AlHgTeI [P3m1, #156] / BEEF-vdW / atomic volume: 44 Å³/atom
SnGe4Si [Imm2] / DFT-LDA / lowest optical phonon frequency at Γ (imaginary shown as negative): 62.96 cm^-1
Sr2MgCrO6 [I4/m] / HSE (remark: doubtful) / E_form: -2.3 eV atom⁻¹
ordered Cd₀.₁₂₅Hg₀.₁₂₅Zn₀.₇₅Te [P3m1, #156] / r²SCAN / density: 5.933 g/cc / mean distance to the closest neighbouring atom: 2.677 Å / cell length a: 4.388 Å / cell parameter along the c axis: 28.98 Å / average nearest-neighbor distance at the 4-coordinate Te site: 2.699 Å
Au2Cu3In [P-6m2] / HSE / atomic volume: 16 Å³/atom
Zr₂HfSe₆ [P3̄1m, #162] / r2SCAN+D3(BJ) / atomic volume: 25 Å³/atom
AlCu₂ [Cmc2₁, #36] / DFT-LDA / density of states within about 0.2 eV of the Fermi energy: 0.285 states/eV per atom
α-strontium metasilicate [C2/c, #15], (100) in-plane biaxial strain of -0.8% / r2SCAN+SOC / calculated Eg^dir: 5.409 eV